Calculated properties

PBEsol predicts that AgAl$_4$Cu$_2$Ir [P3m1, #156] has a mean atomic volume of 14.9 Å3/atom.